Computed values

DFT (r2SCAN) run on beta-GaNi finished: density of electronic states g(E) within roughly 0.2 eV on either side of the Fermi level = 0.426 states/eV per atom, Fermi velocity averaged over the Fermi surface = 7.443 10⁵ m/s, orientationally averaged unscreened plasma frequency = 7.168 eV, mean ρ_0 × λ over crystal directions = 7.387 10⁻¹⁶ Ω m²